DFT results

Q: What does AM05 give for Mg$_{3}$Cd$_{3}$S$_{4}$Se$_{2}$ (space group Cm) ([010]–[001] shear strain: +1.12%)?
A: The hole effective mass (harmonic mean over directions) is 0.493 mₑ.

Task: estimate the PBEsol result for Sr$_{8}$Sb$_{4}$OH$_{2}$ (space group I4/mmm) (remark: doubtful).
Answer: electron band mass 0.20 mₑ

Q: What does MACE-MPA-0 (machine-learned potential) give for Co4HfTiGe4 (space group Cmmm)?
A: The formation energy per atom is -0.37 eV/atom.

Q: What does PET-MAD-S 1.6 (machine-learned potential) give for TaWMoN$_{3}$ (space group R3) (+0.75% biaxial strain parallel to (0001))?
A: The volume is 10.4 A^3/atom.